PBEsol on HSE06 geometries run on Si-I, Fe–H defect pair (Fe_i–H_i), charge 0, spin 3/2, about Cs symmetry, nucleus: Si with 4 Si at 2.34 to 2.42 Å and 1 Fe at 2.49 Å, 2.49 Å from the atom with the most spin (remark: the isotropic part lacks core polarization) finished: Fermi-contact hyperfine coupling a for silicon-29 = 1.91 MHz, axial spin-dipolar term b of the ²⁹Si A-tensor (A∥ = a_iso + 2b) = 1.50 MHz